Calculated properties

We ran revPBE+D3(BJ) on wurtzite gallium phosphide (using the AlP cell parameters) and found that its K0 is 97 GPa. Measurements on unstrained GaP (zincblende, F-43m) find a bulk modulus of 88 GPa. When AlCuOSe [R3m, no. 160] is calculated with PBE+D3(BJ), the formation energy from the elements is -0.83 eV per atom. When CuTe (copper monotelluride) [Fm-3m, no. 225] is calculated with rev-vdW-DF2, the K0 is 77 GPa. When C3HfMoTa [P-3m1, no. 164] (at 10 GPa) is calculated with GGA-PBEsol, the density of states within about 0.4 eV of the Fermi energy is 0.336 states/eV per atom. We ran PET-OMAD-S (machine-learned potential) on Mo6NiRh [Pm-3, no. 200] ((110) biaxial strain, ε = +1%) and found that its V/N is 14.7 Å³ per atom. When Li16Hf6Fe7 [Fm-3m] is calculated with GGA-PBE, the net magnetization is 0.48 μB per atom. We ran GGA-PBEsol on PdTiZn2 [Fm-3m, no. 225] and found that its V/N is 14.1 Å³ per atom. When Co9Mo [P-6m2, no. 187] (using the MoRh9 cell parameters) is calculated with GGA-PBEsol, the average nearest-neighbor distance is 2.624 Å and the average distance from the Co site to its 12 nearest neighbors is 2.677 Å. We ran GGA-PBE on zinc-blende gallium antimonide [F-43m, no. 216] (-1.6% [001] uniaxial strain) and found that its V/N is 30.1 Å³ per atom. When HfSSe [P2/m, no. 10] (+0.5% [001] uniaxial strain) is calculated with PBE+D3(BJ), the a is 5.952 Å, the b-axis lattice constant is 3.654 Å, the c-axis lattice parameter is 6.351 Å, the density is 6.962 g/cc, the average nearest-neighbor distance is 2.582 Å and the smallest first-neighbour distance of sulfur is 2.543 Å. When AuAlC2O6 [R-3] is calculated with BLYP, the formation energy from the elements is -1.50 eV per atom. We ran WC on MgS2SeZn2 [P3m1, no. 156] and found that its conduction-band effective mass is 0.16 m_e. When wurtzite indium nitride ((11-20) biaxial strain, ε = -0.5%) is calculated with SevenNet-l3i5+D3(BJ) (machine-learned potential), the lowest q = 0 optical phonon frequency ν_opt (minus sign if imaginary) is 84.55 cm^-1. When C2N2Nb3Ta [Cm, no. 8] is calculated with DFT-LDA, the formation energy from the elements is -0.91 eV per atom. We ran GGA-PBEsol on Ni2Pd [P-3m1, no. 164] and found that its V/N is 12.0 Å³ per atom. When alpha-NaFeO2-type lithium indium diselenide (using the LiGdSe2 cell parameters) is calculated with revTPSS (remark: doubtful), the hole effective mass mh* harmonically averaged over directions is 0.627 m_e. We ran rev-vdW-DF2 on CdGe2I6 [P-3m1, no. 164] ((0001) biaxial strain, ε = +2%) (remark: doubtful) and found that its hole effective mass mh* harmonically averaged over directions is 1.281 m_e. When B-niobium pentoxide is calculated with GGA-PBE (remark: doubtful: it includes the strain energy of another functional's geometry), the formation energy from the elements is -2.63 eV per atom. When Nb2O5 (α, P2/m) is measured, the formation enthalpy is -1902 kJ/mol (298 K). We ran LDA+SOC on a sheet of TiS2 and found that its calculated band gap is 0.00 eV. We ran SCAN on IrO8Ru2Ti [Pmmm, no. 47] (remark: doubtful: it includes the strain energy of another functional's geometry) and found that its formation energy from the elements is -1.68 eV per atom. When tetragonal BaTiO3 [P4mm] is calculated with GGA-PBEsol, the average high-frequency dielectric constant is 6.370, the n_avg (long-wavelength limit, mean over directions) is 2.524 and the birefringence (ne − no) is -0.102. In experiments on it, the electronic permittivity is 5.76 (square of refractive index), the refractive index is 2.365 (at 546 nm) and the size of the birefringence is 0.064 (single crystal, at 600 nm). We ran GGA-PBE on Ga2Ta [P6/mmm, no. 191] and found that its V/N is 16.4 Å³ per atom. When InAlSb2 [P-4m2] (+1.6% uniaxial strain along [001]) is calculated with GGA-PBEsol, the V/N is 31.7 Å³ per atom. We ran DFT-LDA on Si2TiZr [Pmmm, no. 47] (at 8 GPa) (remark: doubtful: the k-mesh, or the interpolation on it, may be too coarse) and found that its density of states within about 0.2 eV of the Fermi energy is 0.484 states/eV per atom and its ⟨vF⟩ is 5.135 10⁵ m/s. We ran GGA-PBE on TiGeO4 [Cmmm] (-1.6% biaxial strain in the (001) plane) and found that its first-shell Ti bond distance (max.) is 1.975 Å and its εzz (z normal to the (001) plane) is 1.003 %. We ran DFT-LDA on InBi [P4/nmm] (+0.5% biaxial strain in the (001) plane) (remark: doubtful: the k-mesh, or the interpolation on it, may be too coarse) and found that its ⟨vF⟩ is 6.223 10⁵ m/s. When SnSi5C6 [P3m1] (-3% uniaxial strain along [1-100]) is calculated with GFN1-xTB (tight binding), the hole effective mass mh* harmonically averaged over directions is 1.121 m_e, the strain energy is 11.67 meV per atom and the uniaxial normal stress (compression negative) is -10.75 GPa. We ran HSE06@PBE on a two-dimensional crystal of MoSe4W and found that its electron affinity χ is 3.25 eV. When GeSiTiV [Pmm2, no. 25] is calculated with BLYP, the density of states within about 0.2 eV of the Fermi energy is 0.747 states/eV per atom. We ran GGA-PBEsol on C2TiZr [P4/mmm, no. 123] (using the HfZrC2 cell parameters) and found that its density of states within about 0.2 eV of the Fermi energy is 0.163 states/eV per atom and its ⟨vF⟩ is 4.765 10⁵ m/s. When GeO6Si2 [C222, no. 21] ((100) biaxial strain, ε = +1%) is calculated with GGA-PBEsol, the V/N is 15.0 Å³ per atom. When CdMnSe3Zn [Imm2, no. 44] is calculated with GGA-PBEsol (remark: not the ground state), the V/N is 24.9 Å³ per atom.